HISS run on an O vacancy with added H near the interface of amorphous Al2O3 on amorphous SiO2, 1.2 Å into the amorphous Al2O3 from interface 1 (remark: one site in one model; a metastable level in HSE06; the same calculation in HSE06 missed its lab check) finished: transition level above valence band of amorphous Al2O3 (0/-1) = 4.29 eV